Computed values

Boltzmann equation in r2SCAN predicts that VSe [#194] has a share of the lattice thermal conductivity that is tunnelling between modes at 300 K by the Boltzmann equation in r2SCAN of 0.88 % and a mean width of the phonons, as a share of their frequency, at 300 K by the Boltzmann equation in r2SCAN of 0.63 %.
r2SCAN+rVV10 gives TlSb<sub>2</sub>O<sub>6</sub> [#162] a shear modulus of 43 GPa and a Young's modulus of 114 GPa.
Boltzmann equation in PET-MAD, on a structure that the potential relaxed and DFT didn't gives CsRbHfTaON<sub>3</sub> [#61] (temperature: 300) a mean lattice thermal conductivity at 300 K by the Boltzmann equation in a learned potential of 1.13 W/(m K), a lattice thermal conductivity in its best direction at 300 K by the Boltzmann equation in a learned potential of 1.13 W/(m K), a lattice thermal conductivity in its worst direction at 300 K by the Boltzmann equation in a learned potential of 1.11 W/(m K), a ratio of the best direction's lattice thermal conductivity to the worst's at 300 K by the Boltzmann equation in a learned potential of 1.02, a mean lattice thermal conductivity with one isotope of each element at 300 K by the Boltzmann equation in a learned potential of 1.13 W/(m K) and a mean width of the phonons, as a share of their frequency, at 300 K by the Boltzmann equation in a learned potential of 5.14 %.
Boltzmann equation in r2SCAN, with Cs's mass set to 39.1 predicts that Cs3CdGaO4 [P2_12_12_1] (temperature: 300, mass of: Cs, mass: 39.1) has a share of the lattice thermal conductivity that is tunnelling between modes at 300 K by the Boltzmann equation in r2SCAN, with one element's mass changed of 43.95 %, a share of the heat-carrying phonons' scattering that is by four-phonon collisions at 300 K by the Boltzmann equation in r2SCAN, with one element's mass changed of 19.5 %, a free path beyond which half of the heat is carried at 300 K by the Boltzmann equation in r2SCAN, with one element's mass changed of 5.6 nm, a lattice thermal conductivity along a at 300 K by the Boltzmann equation in r2SCAN, with one element's mass changed of 0.69 W/(m K), a lattice thermal conductivity along b at 300 K by the Boltzmann equation in r2SCAN, with one element's mass changed of 1.28 W/(m K) and a lattice thermal conductivity along c at 300 K by the Boltzmann equation in r2SCAN, with one element's mass changed of 0.62 W/(m K).